[PBEsol] Ge24Ta11Tc (C222): calculated band gap = 0.00 eV
[an optimally tuned hybrid with spin-orbit coupling] Li4BiInO6 (P2/c): calculated band gap = 2.88 eV
[HSE06] Ag2I4Mg (I-4): calculated band gap = 3.48 eV
[HSE06] CaSiN2 (Pbca): calculated band gap = 4.84 eV [measured: optical gap = 4.16 eV (orthorhombic, powder, diffuse reflection spectrum)]